DFT results

monoclinic Zr₇Zn (C2) by PBEsol -> formation energy -0.03 eV per atom
jimboite (manganese orthoborate) by r2SCAN+U -> formation energy -2.36 eV per atom